Relaxed structures from a DFT study of the reaction Zn(C2H5)2(g) → ZnC2H5* + C2H5* (dissociative adsorption; ZnC2H5 goes to the P atom and C2H5 to the In atom) at two bonded surface atoms (bare In and bare P) on clean InP(110)

They can include metastable forms, forms that only their symmetry keeps from distorting, and reference structures, such as a clean host or a free molecule. Many lattices were held, and may come from another functional. Learned potentials proposed many of the starting structures, and made any amorphous part.

A slab (4 C, 22 H, 30 In, 30 P and 1 Zn atoms), relaxed in r2SCAN+rVV10 with the first 24 atoms held:
87
Lattice="12.4857 0 0 0 11.7716 0 0 0 27.5" pbc="T T F"
H 0 1.01 6
H 4.162 1.01 6
H 8.324 1.01 6
H 0 6.896 6
H 4.162 6.896 6
H 8.324 6.896 6
H 2.081 3.589 6.261
H 6.243 3.589 6.261
H 10.405 3.589 6.261
H 2.081 9.475 6.261
H 6.243 9.475 6.261
H 10.405 9.475 6.261
In 0 0 7.429
In 4.162 0 7.429
In 8.324 0 7.429
P 2.081 4.414 7.429
P 6.243 4.414 7.429
P 10.405 4.414 7.429
In 0 5.886 7.429
In 4.162 5.886 7.429
In 8.324 5.886 7.429
P 2.081 10.3 7.429
P 6.243 10.3 7.429
P 10.405 10.3 7.429
P -0.001 1.393 9.532
P 4.162 1.389 9.535
P 8.325 1.391 9.533
In 2.082 2.867 9.482
In 6.242 2.864 9.477
In 10.405 2.869 9.482
P 0.001 7.276 9.533
P 4.163 7.271 9.536
P 8.324 7.273 9.535
In 2.084 8.749 9.479
In 6.242 8.748 9.477
In 10.404 8.749 9.478
P 2.08 4.303 11.6
P 6.243 4.303 11.594
P 10.406 4.305 11.601
In 0.002 5.791 11.582
In 4.161 5.784 11.587
In 8.324 5.788 11.586
P 2.077 10.193 11.591
P 6.248 10.191 11.591
P 10.406 10.183 11.595
In 4.163 11.669 11.582
In 8.329 11.671 11.576
In 12.481 11.673 11.576
P 4.164 7.31 13.638
P 0 1.385 13.662
P 4.159 1.385 13.665
P 8.327 1.385 13.661
In 2.082 2.862 13.748
In 6.24 2.855 13.734
In 10.406 2.861 13.749
P 0.005 7.279 13.671
P 8.322 7.277 13.674
In 2.08 8.768 13.748
In 6.249 8.769 13.75
In 10.405 8.75 13.752
In 0 5.39 15.337
In 8.334 5.388 15.34
In 4.163 11.286 15.346
In 8.333 11.277 15.33
In 12.484 11.275 15.33
In 4.16 5.539 15.407
P 2.093 4.156 15.943
P 6.233 4.156 15.919
P 10.41 4.137 15.981
P 2.082 10.034 15.984
P 6.247 10.042 15.981
P 10.408 10.027 15.982
H 3.974 7.283 17.036
H 6.402 6.941 17.729
C 4.25 6.611 17.869
Zn 4.24 4.595 18.029
H 3.803 2.163 18.181
C 5.587 7.083 18.447
H 6.324 2.306 18.488
H 3.42 6.79 18.57
H 5.569 8.148 18.697
C 4.255 2.86 18.898
C 5.633 2.365 19.336
H 5.857 6.53 19.352
H 5.582 1.367 19.788
H 3.568 2.899 19.752
H 6.091 3.03 20.074

A slab (4 C, 22 H, 30 In, 30 P and 1 Zn atoms), relaxed in r2SCAN+rVV10 with the first 24 atoms held:
87
Lattice="12.4857 0 0 0 11.7716 0 0 0 27.5" pbc="T T F"
H 0 1.01 6
H 4.162 1.01 6
H 8.324 1.01 6
H 0 6.896 6
H 4.162 6.896 6
H 8.324 6.896 6
H 2.081 3.589 6.261
H 6.243 3.589 6.261
H 10.405 3.589 6.261
H 2.081 9.475 6.261
H 6.243 9.475 6.261
H 10.405 9.475 6.261
In 0 0 7.429
In 4.162 0 7.429
In 8.324 0 7.429
P 2.081 4.414 7.429
P 6.243 4.414 7.429
P 10.405 4.414 7.429
In 0 5.886 7.429
In 4.162 5.886 7.429
In 8.324 5.886 7.429
P 2.081 10.3 7.429
P 6.243 10.3 7.429
P 10.405 10.3 7.429
P 4.16 1.381 9.541
P 8.32 1.391 9.53
P 12.48 1.386 9.538
In 2.08 2.853 9.461
In 6.238 2.864 9.478
In 10.4 2.865 9.481
P 4.161 7.266 9.542
P 8.32 7.269 9.541
P 12.481 7.286 9.526
In 2.089 8.749 9.481
In 6.237 8.746 9.476
In 10.393 8.753 9.48
P 2.079 4.331 11.541
P 6.238 4.3 11.59
P 10.396 4.302 11.6
In 4.176 5.798 11.617
In 8.312 5.789 11.601
In 12.469 5.79 11.563
P 2.076 10.181 11.605
P 6.245 10.182 11.593
P 10.388 10.193 11.595
In 4.162 11.66 11.591
In 8.31 11.684 11.582
In 12.48 11.663 11.585
In 2.094 2.857 13.619
P 12.477 7.306 13.634
P 4.16 1.384 13.681
P 8.279 1.41 13.658
P 12.484 1.397 13.671
In 10.381 2.844 13.736
P 4.173 7.221 13.706
P 8.307 7.246 13.707
In 6.213 8.733 13.736
In 10.371 8.749 13.74
In 6.198 2.929 13.773
In 2.131 8.727 13.752
In 12.321 5.447 15.292
In 8.306 11.288 15.309
In 12.477 11.253 15.308
In 8.268 5.348 15.388
In 4.154 11.261 15.351
P 2.116 4.429 15.657
In 4.35 5.867 15.887
P 6.208 4.111 16.006
P 10.373 4.101 15.995
P 2.065 10.018 15.972
P 6.244 10.024 15.964
P 10.386 10.038 15.96
Zn 1.997 2.802 17.173
H 3.932 8.044 17.471
H 4.119 0.686 17.732
C 4.225 7.025 17.74
H 6.346 7.465 17.945
H 1.563 0.507 18.13
H 3.403 6.596 18.324
C 2.156 1.368 18.46
C 5.534 7.003 18.517
C 3.615 0.958 18.673
H 5.846 5.983 18.768
H 4.213 1.768 19.101
H 3.706 0.086 19.33
H 1.714 1.7 19.406
H 5.455 7.562 19.458

A slab (4 C, 22 H, 30 In, 30 P and 1 Zn atoms), relaxed in r2SCAN+rVV10 with the first 24 atoms held:
87
Lattice="12.4857 0 0 0 11.7716 0 0 0 27.5" pbc="T T F"
H 0 1.01 6
H 4.162 1.01 6
H 8.324 1.01 6
H 0 6.896 6
H 4.162 6.896 6
H 8.324 6.896 6
H 2.081 3.589 6.261
H 6.243 3.589 6.261
H 10.405 3.589 6.261
H 2.081 9.475 6.261
H 6.243 9.475 6.261
H 10.405 9.475 6.261
In 0 0 7.429
In 4.162 0 7.429
In 8.324 0 7.429
P 2.081 4.414 7.429
P 6.243 4.414 7.429
P 10.405 4.414 7.429
In 0 5.886 7.429
In 4.162 5.886 7.429
In 8.324 5.886 7.429
P 2.081 10.3 7.429
P 6.243 10.3 7.429
P 10.405 10.3 7.429
P 4.16 1.387 9.538
P 8.322 1.386 9.533
P 12.484 1.392 9.534
In 2.081 2.864 9.48
In 6.242 2.86 9.474
In 10.399 2.862 9.478
P 0.001 7.277 9.531
P 4.16 7.274 9.534
P 8.324 7.278 9.532
In 2.082 8.755 9.483
In 6.24 8.751 9.481
In 10.407 8.754 9.484
P 2.077 4.299 11.6
P 6.242 4.306 11.59
P 10.403 4.3 11.596
In 4.156 5.784 11.579
In 8.326 5.791 11.577
In 12.482 5.787 11.575
P 2.078 10.195 11.596
P 6.238 10.187 11.597
P 10.407 10.195 11.597
In 0 11.681 11.586
In 4.161 11.675 11.594
In 8.32 11.667 11.581
P 8.321 7.303 13.649
P 12.473 7.292 13.645
P 0 1.388 13.683
P 4.161 1.379 13.688
P 8.326 1.364 13.66
In 6.252 2.836 13.708
In 10.393 2.853 13.742
P 4.162 7.287 13.651
In 2.075 8.758 13.746
In 2.083 2.861 13.752
In 6.238 8.781 13.77
In 10.4 8.787 13.767
In 4.099 5.426 15.327
In 8.386 5.428 15.303
In 12.481 5.415 15.305
In 0.005 11.269 15.354
In 4.159 11.287 15.41
In 8.341 11.36 15.481
P 6.247 4.23 15.892
P 10.419 4.148 15.972
P 2.056 4.154 15.983
P 2.076 10.005 15.974
P 6.25 10.023 15.984
P 10.417 10.029 16.002
H 8.445 1.774 16.582
H 3.481 1.506 16.866
H 7.625 0.443 17.535
C 8.016 1.48 17.554
Zn 6.287 2.473 17.717
C 3.668 1.286 17.932
H 4.153 0.302 18.023
H 2.668 1.173 18.374
H 9.932 0.965 18.502
H 3.985 3.347 18.476
C 4.513 2.392 18.563
C 9.061 1.614 18.658
H 9.433 2.64 18.714
H 8.637 1.359 19.633
H 4.632 2.19 19.634

A slab (4 C, 22 H, 30 In, 30 P and 1 Zn atoms), relaxed in r2SCAN+rVV10 with the first 24 atoms held:
87
Lattice="12.4857 0 0 0 11.7716 0 0 0 27.5" pbc="T T F"
H 0 1.01 6
H 4.162 1.01 6
H 8.324 1.01 6
H 0 6.896 6
H 4.162 6.896 6
H 8.324 6.896 6
H 2.081 3.589 6.261
H 6.243 3.589 6.261
H 10.405 3.589 6.261
H 2.081 9.475 6.261
H 6.243 9.475 6.261
H 10.405 9.475 6.261
In 0 0 7.429
In 4.162 0 7.429
In 8.324 0 7.429
P 2.081 4.414 7.429
P 6.243 4.414 7.429
P 10.405 4.414 7.429
In 0 5.886 7.429
In 4.162 5.886 7.429
In 8.324 5.886 7.429
P 2.081 10.3 7.429
P 6.243 10.3 7.429
P 10.405 10.3 7.429
P 0.001 1.392 9.534
P 4.163 1.384 9.534
P 8.326 1.389 9.536
In 2.086 2.863 9.478
In 6.241 2.86 9.475
In 10.405 2.866 9.482
P 4.163 7.281 9.528
P 8.326 7.274 9.535
P 12.484 7.275 9.533
In 2.078 8.753 9.482
In 6.247 8.752 9.48
In 10.405 8.754 9.483
P 2.084 4.305 11.594
P 6.243 4.303 11.59
P 10.406 4.301 11.603
In 0.001 5.786 11.58
In 4.165 5.79 11.568
In 8.325 5.786 11.583
P 2.077 10.192 11.595
P 6.251 10.191 11.594
P 10.407 10.188 11.601
In 0 11.677 11.582
In 4.164 11.666 11.584
In 8.327 11.676 11.587
P 4.168 7.324 13.625
P 0.006 1.385 13.678
P 4.166 1.364 13.658
P 8.323 1.388 13.68
In 2.1 2.846 13.728
In 6.229 2.852 13.728
P 0.014 7.277 13.663
P 8.319 7.278 13.665
In 10.409 2.857 13.752
In 10.409 8.743 13.752
In 2.081 8.786 13.766
In 6.252 8.789 13.768
In 8.346 5.397 15.331
In 12.478 5.398 15.334
In 4.176 5.47 15.29
In 0.007 11.259 15.34
In 8.323 11.264 15.345
In 4.165 11.372 15.486
P 2.115 4.174 15.929
P 6.229 4.174 15.936
P 10.412 4.135 15.989
P 2.083 10.025 15.993
P 6.247 10.027 15.996
P 10.408 10.021 15.977
H 5.022 1.373 16.854
H 3.202 1.262 16.982
C 4.147 1.429 17.523
Zn 4.092 3.382 17.883
H 3.978 5.925 18.118
H 4.344 11.249 18.553
C 4.292 0.552 18.767
C 4.162 5.098 18.822
H 6.331 5.328 18.896
H 5.2 0.81 19.319
H 3.448 0.701 19.446
H 3.309 5.128 19.512
C 5.47 5.339 19.574
H 5.478 6.305 20.093
H 5.65 4.565 20.327

A slab (4 C, 22 H, 30 In, 30 P and 1 Zn atoms), relaxed in r2SCAN+rVV10 with the first 24 atoms held:
87
Lattice="12.4857 0 0 0 11.7716 0 0 0 27.5" pbc="T T F"
H 0 1.01 6
H 4.162 1.01 6
H 8.324 1.01 6
H 0 6.896 6
H 4.162 6.896 6
H 8.324 6.896 6
H 2.081 3.589 6.261
H 6.243 3.589 6.261
H 10.405 3.589 6.261
H 2.081 9.475 6.261
H 6.243 9.475 6.261
H 10.405 9.475 6.261
In 0 0 7.429
In 4.162 0 7.429
In 8.324 0 7.429
P 2.081 4.414 7.429
P 6.243 4.414 7.429
P 10.405 4.414 7.429
In 0 5.886 7.429
In 4.162 5.886 7.429
In 8.324 5.886 7.429
P 2.081 10.3 7.429
P 6.243 10.3 7.429
P 10.405 10.3 7.429
P -0.001 1.394 9.532
P 4.162 1.387 9.535
P 8.325 1.392 9.533
In 2.084 2.866 9.48
In 6.241 2.864 9.477
In 10.404 2.869 9.483
P 0.001 7.275 9.534
P 4.162 7.272 9.535
P 8.324 7.274 9.534
In 6.242 8.748 9.479
In 10.405 8.749 9.48
In 2.082 8.75 9.481
P 2.081 4.303 11.598
P 6.241 4.302 11.596
P 10.404 4.305 11.602
In 0.001 5.788 11.581
In 4.161 5.787 11.586
In 8.32 5.788 11.584
P 2.076 10.193 11.594
P 6.247 10.191 11.593
P 10.406 10.186 11.594
In 4.162 11.669 11.583
In 8.327 11.673 11.578
In 12.482 11.675 11.577
P 4.163 7.315 13.638
P 4.163 1.379 13.663
P 8.325 1.381 13.667
P 12.484 1.387 13.665
In 2.087 2.854 13.739
In 6.239 2.852 13.736
P 0.005 7.282 13.666
P 8.32 7.283 13.667
In 10.406 8.752 13.749
In 10.403 2.86 13.752
In 2.079 8.776 13.757
In 6.247 8.778 13.758
In 8.333 5.4 15.336
In 12.476 5.396 15.33
In 8.326 11.27 15.339
In 12.484 11.275 15.334
In 4.158 5.525 15.385
In 4.163 11.312 15.388
P 2.087 4.163 15.927
P 6.234 4.163 15.923
P 10.404 4.143 15.983
P 2.08 10.039 15.988
P 6.243 10.034 15.993
P 10.408 10.024 15.98
H 4.396 7.163 17.084
H 3.282 1.617 17.162
H 5.061 1.602 17.15
C 4.175 1.558 17.799
H 1.975 6.777 17.844
C 4.138 6.506 17.938
Zn 4.206 4.496 18.016
H 4.17 0.58 18.301
C 2.809 6.983 18.525
H 4.978 6.717 18.618
H 2.805 8.062 18.713
C 4.192 2.716 18.802
H 5.075 2.63 19.446
H 3.318 2.645 19.46
H 2.581 6.476 19.468
